crystal & case & theory & remark & reactive chemisorption energy, gas-phase reference (negative = exothermic) [eV] \\
\hline
HCl adsorbed on hydroxylated monoclinic HfO2(-111), with 2.3 terminal OH and 2.3 bridging OH per nm² & coverage 0.76 per nm², reacted: split into Cl (on Hf) and H (on O), 1 Cl-H bond opened & r²SCAN+rVV10 & not checked against measurements; other products may be lower & -1.68 \\
HCOOH/RuO$_2$(110) adsorption system with a bare substrate & coverage 0.85 per nm², reacted: split into CHO2 (on Ru) and H (on O), 1 O-H bond opened & vdW-DF2 & the same calculation in r2SCAN+rVV10 missed its lab check; other products may be lower & -2.29 \\
Si(nPr)Cl3 adsorbed on dried amorphous SiO2, with strained, exposed Si and 1.4 free OH per nm² & coverage 0.69 per nm², reacted: split into SiC3H7Cl2 (on O) and Cl (on Si), 1 Si-Cl bond opened & r²SCAN+rVV10 & this method missed its lab check; one small patch, and a learned potential made the glass; the surface is metastable, as it has a lower form; other products may be lower & -3.34 \\
AlEt3 adsorbed on bare Mo(110) & coverage 0.89 per nm², reacted: split into AlC4H10 (on Mo) and C2H5 (on Mo), 1 Al-C bond opened & vdW-DF2 & the same calculation in r2SCAN+rVV10 missed its lab check; counts from the monomer, though the vapour can be largely dimers; other products may be lower & -1.23 \\
SiCl$_4$ on clean Ag(111) & coverage 0.87 per nm², reacted: split into SiCl3 (on Ag) and Cl (on Ag), 1 Si-Cl bond opened & vdW-DF2 & the same calculation in r2SCAN+rVV10 missed its lab check; other products may be lower & -0.30 \\
atomic Cl adsorbed on Ge(111), with one H on each top Ge atom & coverage 0.80 per nm², reacted: HCl (with H from the surface, unbound) & rev-vdW-DF2//r²SCAN+rVV10 & not checked against measurements; other products may be lower & -1.72 \\
HBr/GaAs(110) adsorption system with a bare substrate & coverage 0.74 per nm², reacted: split into Br (on Ga) and H (on As), 1 Br-H bond opened & rev-vdW-DF2//r²SCAN+rVV10 & the same calculation in r2SCAN+rVV10 missed its lab check; other products may be lower & -1.08 \\
Hf(NEt2)4 adsorbed on hydroxylated anatase TiO2(001), with 4.7 terminal OH per nm² & coverage 0.39 per nm², reacted: HfC16H41N4 (with H from the surface, unbound) & HSE06-D3//r²SCAN+rVV10 & not checked against measurements; the real surface's reconstruction is left out; other products may be lower & -2.30 \\
HfI$_4$ on clean Ir(111) & coverage 0.98 per nm², reacted: split into HfI3 (on Ir) and I (on Ir), 1 Hf-I bond opened & vdW-DF2 & the same calculation in r2SCAN+rVV10 missed its lab check; other products may be lower & -2.26 \\
Si(nPr)Cl3 adsorbed on Ru(0001), with a quarter layer of O in hcp hollows (2×2) & coverage 0.99 per nm², reacted: split into SiC3H7Cl (on O and Ru) and 2 × Cl (on Ru), 2 Si-Cl bonds opened & r²SCAN+rVV10 & not checked against measurements; other products may be lower & -2.88 \\
BCl$_3$/wz-ZnO(10$\bar{1}$0), hydroxylated (terminal OH: 3.0 nm⁻², bridging OH: 3.0 nm⁻², H$_2$O: 3.0 nm⁻²) & coverage 0.75 per nm², reacted: split into BOHCl2 (with OH from the surface, unbound) and Cl (on Zn), 1 B-Cl bond opened & rev-vdW-DF2//r²SCAN+rVV10 & not checked against measurements; other products may be lower & -1.76 \\
H2S adsorbed on bare bixbyite Y2O3(111) & coverage 0.52 per nm², reacted: split into SH (on Y) and H (on O), 1 S-H bond opened & rev-vdW-DF2//r²SCAN+rVV10 & not checked against measurements; other products may be lower & -2.43 \\